{"compound": "Nb5O12", "space_group": "C2", "system": "+0.8% biaxial strain in the (100) plane", "method": "PBE", "longest Nb bond length in the first coordination shell [angstrom]": 2.207, "strain along the (100) plane normal [%]": -0.717}
{"compound": "TaNbP2", "space_group": "Imm2", "system": "-0.5% uniaxial strain along [100]", "method": "PBE", "longest Nb bond length in the first coordination shell [angstrom]": 2.542, "mean lateral strain ε_lat [%]": 0.163}
{"compound": "TaNb2C3 (tantalum niobium carbide)", "space_group": "Immm, #71", "system": "-2.4% biaxial strain in the (100) plane", "method": "PBE", "longest Nb bond length in the first coordination shell [angstrom]": 2.242, "strain along the (100) plane normal [%]": 1.606}
{"compound": "HfNb2WN4 (hafnium niobium tungsten nitride)", "space_group": "Pmm2, #25", "method": "PBEsol", "longest Nb bond length in the first coordination shell [angstrom]": 2.237}
{"compound": "Nb3V2N5 (niobium vanadium nitride)", "space_group": "Amm2, #38", "system": "-1% biaxial strain in the (100) plane", "method": "PBEsol", "longest Nb bond length in the first coordination shell [angstrom]": 2.177, "strain along the (100) plane normal [%]": 0.345}
{"compound": "ScNbH2 (scandium niobium hydride)", "space_group": "Pmmm, #47", "system": "+2.4% uniaxial strain along [100]", "method": "PBE", "longest Nb bond length in the first coordination shell [angstrom]": 1.937, "mean lateral strain ε_lat [%]": -0.517}
{"compound": "Hf2NbTi5Si8", "space_group": "Pmm2", "system": "+2.4% biaxial strain in the (010) plane", "method": "r2SCAN", "longest Nb bond length in the first coordination shell [angstrom]": 2.957, "strain along the (010) plane normal [%]": -2.357}
{"compound": "Ta3Nb3C4N2", "space_group": "Pm", "system": "+4.5% uniaxial strain along [001]", "method": "PBE", "longest Nb bond length in the first coordination shell [angstrom]": 2.233, "mean lateral strain ε_lat [%]": -1.274}
{"compound": "TiTaNbRu3 intermetallic", "space_group": "Pmm2, #25", "system": "at 8 GPa", "method": "PBEsol", "longest Nb bond length in the first coordination shell [angstrom]": 3.231, "relative volume variation [%]": -2.952}
{"compound": "TaNbO5 (tantalum niobium oxide)", "space_group": "Pmm2, #25", "system": "+2% biaxial strain in the (100) plane", "method": "PBE", "longest Nb bond length in the first coordination shell [angstrom]": 2.283, "strain along the (100) plane normal [%]": -1.422}
{"compound": "Nb2P5 (niobium phosphide)", "space_group": "Pnma, #62", "system": "+0.5% biaxial strain in the (001) plane", "method": "PBE", "longest Nb bond length in the first coordination shell [angstrom]": 3.012, "strain along the (001) plane normal [%]": -0.238}
{"compound": "NbMo3S8 (niobium molybdenum sulfide)", "space_group": "Imm2, #44", "system": "+0.5% biaxial strain in the (001) plane", "method": "PBE+D3(BJ)", "longest Nb bond length in the first coordination shell [angstrom]": 2.443, "strain along the (001) plane normal [%]": -0.139}
{"compound": "Ta5Nb intermetallic", "space_group": "P2/m, #10", "system": "+1.5% biaxial strain in the (001) plane", "method": "r2SCAN", "longest Nb bond length in the first coordination shell [angstrom]": 2.908, "strain along the (001) plane normal [%]": -1.627}
{"compound": "Nb2CrSe4 (niobium chromium selenide)", "space_group": "C2/m, #12", "system": "+2% uniaxial strain along [100]", "method": "PBEsol", "remark": "doubtful", "longest Nb bond length in the first coordination shell [angstrom]": 2.890, "mean lateral strain ε_lat [%]": -0.512}
{"compound": "Ti2NbCo4Al5", "space_group": "Pm", "system": "-0.75% biaxial strain in the (100) plane", "method": "PBEsol", "longest Nb bond length in the first coordination shell [angstrom]": 2.745, "strain along the (100) plane normal [%]": 0.698}
{"compound": "Nb4AsP3", "space_group": "C2, #5", "system": "+1% biaxial strain in the (001) plane", "method": "PBE", "longest Nb bond length in the first coordination shell [angstrom]": 2.612, "strain along the (001) plane normal [%]": -0.411}
{"compound": "NbPF", "space_group": "Cmmm", "system": "-2.4% uniaxial strain along [010]", "method": "PBEsol", "longest Nb bond length in the first coordination shell [angstrom]": 2.164, "mean lateral strain ε_lat [%]": 0.556}
{"compound": "Nb3MoS8", "space_group": "Pmm2", "system": "+2% uniaxial strain along [001]", "method": "rev-vdW-DF2", "longest Nb bond length in the first coordination shell [angstrom]": 2.499, "mean lateral strain ε_lat [%]": -0.440}
{"compound": "Ta3NbC4 (tantalum niobium carbide)", "space_group": "Cmmm, #65", "system": "+1% biaxial strain in the (001) plane", "method": "PBEsol", "longest Nb bond length in the first coordination shell [angstrom]": 2.250, "strain along the (001) plane normal [%]": -0.630}
{"compound": "HfNbN2 (hafnium niobium nitride)", "space_group": "Imma, #74", "system": "at 10 GPa", "method": "PBEsol", "longest Nb bond length in the first coordination shell [angstrom]": 2.213, "relative volume variation [%]": -2.982}
{"compound": "Li2Nb4O11", "space_group": "C2/m", "system": "at 9 GPa", "method": "PBE+D3(BJ)", "longest Nb bond length in the first coordination shell [angstrom]": 2.069, "relative volume variation [%]": -11.79}
{"compound": "Nb3WO8 (niobium tungsten oxide)", "space_group": "Cmmm, #65", "system": "+2% biaxial strain in the (010) plane", "method": "r2SCAN", "longest Nb bond length in the first coordination shell [angstrom]": 2.154, "strain along the (010) plane normal [%]": -0.798}
{"compound": "TaNb4N5 (tantalum niobium nitride)", "space_group": "Cm, #8", "system": "-3% biaxial strain in the (001) plane", "method": "r2SCAN", "longest Nb bond length in the first coordination shell [angstrom]": 2.278, "strain along the (001) plane normal [%]": 1.933}
{"compound": "ZrNbRu2Si2 (zirconium niobium ruthenium silicide)", "space_group": "Pm, #6", "system": "at 8 GPa", "method": "r2SCAN", "longest Nb bond length in the first coordination shell [angstrom]": 3.377, "relative volume variation [%]": -3.292}